Computed values

Task: estimate the r2SCAN+U result for Ni2HfSnO6 in R3.
Answer: rms displacement of O along c at 298 K 0.074 angstrom and rms displacement of O perpendicular to c at 298 K 0.069 angstrom

Task: estimate the r²SCAN result for LaB2O4F in Pbca.
Answer: RMS atomic displacement (La, a axis, 298 K) 0.079 angstrom, root-mean-square displacement of lanthanum atoms along b at 298 K 0.073 angstrom, rms displacement of La along c at 298 K 0.077 angstrom, RMS atomic displacement (B, a axis, 298 K) 0.116 angstrom, root-mean-square displacement of boron atoms along b at 298 K 0.075 angstrom and rms displacement of B along c at 298 K 0.077 angstrom

Q: What does r²SCAN give for YAcO2Se in P4mm?
A: The rms displacement of Se along c at 298 K is 0.095 angstrom and the rms displacement of Se perpendicular to c at 298 K is 0.101 angstrom.

Task: estimate the r2SCAN+U result for ZnNiCoF6 in P-31c.
Answer: rms displacement of F along c at 298 K 0.099 angstrom and rms displacement of F perpendicular to c at 298 K 0.093 angstrom

Task: estimate the r²SCAN result for CaP in P-62m.
Answer: rms displacement of Ca along c at 298 K 0.091 angstrom, rms displacement of Ca perpendicular to c at 298 K 0.090 angstrom, rms displacement of P along c at 298 K 0.085 angstrom and rms displacement of P perpendicular to c at 298 K 0.091 angstrom

Q: What does r²SCAN give for ZnIn2SnO6 in R3?
A: The rms displacement of Zn along c at 298 K is 0.097 angstrom, the rms displacement of Zn perpendicular to c at 298 K is 0.077 angstrom, the rms displacement of In along c at 298 K is 0.072 angstrom, the rms displacement of In perpendicular to c at 298 K is 0.064 angstrom, the rms displacement of Sn along c at 298 K is 0.066 angstrom and the rms displacement of Sn perpendicular to c at 298 K is 0.060 angstrom.

Task: estimate the r²SCAN result for CuAl3P2Se2 in P-4m2.
Answer: rms displacement of Se along c at 298 K 0.088 angstrom and rms displacement of Se perpendicular to c at 298 K 0.093 angstrom

Task: estimate the r²SCAN result for AuAl in Pnma.
Answer: RMS atomic displacement (Au, a axis, 298 K) 0.102 angstrom, root-mean-square displacement of gold atoms along b at 298 K 0.102 angstrom, rms displacement of Au along c at 298 K 0.082 angstrom, RMS atomic displacement (Al, a axis, 298 K) 0.094 angstrom, root-mean-square displacement of aluminum atoms along b at 298 K 0.100 angstrom and rms displacement of Al along c at 298 K 0.098 angstrom

Task: estimate the r2SCAN+rVV10 result for NaInBr4 in P212121.
Answer: RMS atomic displacement (Na, a axis, 298 K) 0.210 angstrom, root-mean-square displacement of sodium atoms along b at 298 K 0.210 angstrom, rms displacement of Na along c at 298 K 0.259 angstrom, RMS atomic displacement (In, a axis, 298 K) 0.150 angstrom, root-mean-square displacement of indium atoms along b at 298 K 0.169 angstrom and rms displacement of In along c at 298 K 0.171 angstrom

Q: What does r2SCAN+rVV10 give for AuAsSe in Pca21?
A: The RMS atomic displacement (Au, a axis, 298 K) is 0.156 angstrom, the root-mean-square displacement of gold atoms along b at 298 K is 0.084 angstrom, the rms displacement of Au along c at 298 K is 0.083 angstrom, the RMS atomic displacement (As, a axis, 298 K) is 0.131 angstrom, the root-mean-square displacement of arsenic atoms along b at 298 K is 0.094 angstrom and the rms displacement of As along c at 298 K is 0.099 angstrom.

Q: What does r²SCAN give for CaMnOS in Cmc21?
A: The RMS atomic displacement (Ca, a axis, 298 K) is 0.088 angstrom, the root-mean-square displacement of calcium atoms along b at 298 K is 0.101 angstrom, the rms displacement of Ca along c at 298 K is 0.095 angstrom, the RMS atomic displacement (Mn, a axis, 298 K) is 0.104 angstrom, the root-mean-square displacement of manganese atoms along b at 298 K is 0.099 angstrom and the rms displacement of Mn along c at 298 K is 0.107 angstrom.

Task: estimate the r2SCAN+rVV10 result for Na2Ca3Br8 in C2/m.
Answer: RMS atomic displacement (Br, a axis, 298 K) 0.181 angstrom, root-mean-square displacement of bromine atoms along b at 298 K 0.171 angstrom and rms displacement of Br along c at 298 K 0.184 angstrom

Task: estimate the r2SCAN+rVV10 result for Ba2GeSe2S2 in P21/m.
Answer: RMS atomic displacement (Se, a axis, 298 K) 0.125 angstrom, root-mean-square displacement of selenium atoms along b at 298 K 0.145 angstrom, rms displacement of Se along c at 298 K 0.107 angstrom, RMS atomic displacement (S, a axis, 298 K) 0.121 angstrom, root-mean-square displacement of sulfur atoms along b at 298 K 0.099 angstrom and rms displacement of S along c at 298 K 0.122 angstrom

Task: estimate the r²SCAN result for YIrSi in Pnma.
Answer: RMS atomic displacement (Y, a axis, 298 K) 0.070 angstrom, root-mean-square displacement of yttrium atoms along b at 298 K 0.072 angstrom, rms displacement of Y along c at 298 K 0.069 angstrom, RMS atomic displacement (Ir, a axis, 298 K) 0.065 angstrom, root-mean-square displacement of iridium atoms along b at 298 K 0.064 angstrom and rms displacement of Ir along c at 298 K 0.069 angstrom

Q: What does r²SCAN give for Li4Ca(BO3)2 in Pnnm?
A: The RMS atomic displacement (Li, a axis, 298 K) is 0.120 angstrom, the root-mean-square displacement of lithium atoms along b at 298 K is 0.112 angstrom, the rms displacement of Li along c at 298 K is 0.113 angstrom, the RMS atomic displacement (Ca, a axis, 298 K) is 0.081 angstrom, the root-mean-square displacement of calcium atoms along b at 298 K is 0.094 angstrom and the rms displacement of Ca along c at 298 K is 0.077 angstrom.

Q: What does r²SCAN give for orthorhombic perovskite KCaF3?
A: The RMS atomic displacement (F, a axis, 298 K) is 0.148 angstrom, the root-mean-square displacement of fluorine atoms along b at 298 K is 0.154 angstrom and the rms displacement of F along c at 298 K is 0.146 angstrom.

Task: estimate the r2SCAN+U result for Cs4CdNi3F12 in R-3m.
Answer: rms displacement of Cs along c at 298 K 0.125 angstrom, rms displacement of Cs perpendicular to c at 298 K 0.113 angstrom, rms displacement of Cd along c at 298 K 0.085 angstrom, rms displacement of Cd perpendicular to c at 298 K 0.084 angstrom, rms displacement of Ni along c at 298 K 0.081 angstrom and rms displacement of Ni perpendicular to c at 298 K 0.091 angstrom

Q: What does r2SCAN+rVV10 give for Cs2La2PaSe6 in C2/m?
A: The RMS atomic displacement (Cs, a axis, 298 K) is 0.172 angstrom, the root-mean-square displacement of cesium atoms along b at 298 K is 0.173 angstrom, the rms displacement of Cs along c at 298 K is 0.130 angstrom, the RMS atomic displacement (La, a axis, 298 K) is 0.095 angstrom, the root-mean-square displacement of lanthanum atoms along b at 298 K is 0.096 angstrom and the rms displacement of La along c at 298 K is 0.131 angstrom.

Task: estimate the r2SCAN+U result for AgFeO4 in P-1.
Answer: RMS atomic displacement (Ag, a axis, 298 K) 0.085 angstrom, root-mean-square displacement of silver atoms along b at 298 K 0.088 angstrom, rms displacement of Ag along c at 298 K 0.091 angstrom, RMS atomic displacement (Fe, a axis, 298 K) 0.088 angstrom, root-mean-square displacement of iron atoms along b at 298 K 0.071 angstrom and rms displacement of Fe along c at 298 K 0.083 angstrom

Task: estimate the r²SCAN result for MnGaGe in P4/nmm.
Answer: rms displacement of Mn along c at 298 K 0.086 angstrom, rms displacement of Mn perpendicular to c at 298 K 0.089 angstrom, rms displacement of Ga along c at 298 K 0.081 angstrom, rms displacement of Ga perpendicular to c at 298 K 0.106 angstrom, rms displacement of Ge along c at 298 K 0.078 angstrom and rms displacement of Ge perpendicular to c at 298 K 0.093 angstrom

Task: estimate the r²SCAN result for Cu3O2F2 in P21/c.
Answer: RMS atomic displacement (Cu, a axis, 298 K) 0.089 angstrom, root-mean-square displacement of copper atoms along b at 298 K 0.092 angstrom, rms displacement of Cu along c at 298 K 0.084 angstrom, RMS atomic displacement (O, a axis, 298 K) 0.083 angstrom, root-mean-square displacement of oxygen atoms along b at 298 K 0.087 angstrom and rms displacement of O along c at 298 K 0.086 angstrom

Q: What does r²SCAN give for LiAlSi2O6 in C2/c?
A: The RMS atomic displacement (Si, a axis, 298 K) is 0.057 angstrom, the root-mean-square displacement of silicon atoms along b at 298 K is 0.064 angstrom, the rms displacement of Si along c at 298 K is 0.057 angstrom, the RMS atomic displacement (O, a axis, 298 K) is 0.075 angstrom, the root-mean-square displacement of oxygen atoms along b at 298 K is 0.085 angstrom and the rms displacement of O along c at 298 K is 0.080 angstrom.

Task: estimate the r2SCAN+rVV10 result for Na3Sr3GaP4 in P63mc.
Answer: rms displacement of P along c at 298 K 0.099 angstrom and rms displacement of P perpendicular to c at 298 K 0.097 angstrom

Q: What does r²SCAN give for Nb2Pd3Se8 in Pbam?
A: The RMS atomic displacement (Pd, a axis, 298 K) is 0.095 angstrom, the root-mean-square displacement of palladium atoms along b at 298 K is 0.094 angstrom, the rms displacement of Pd along c at 298 K is 0.100 angstrom, the RMS atomic displacement (Nb, a axis, 298 K) is 0.087 angstrom, the root-mean-square displacement of niobium atoms along b at 298 K is 0.088 angstrom and the rms displacement of Nb along c at 298 K is 0.083 angstrom.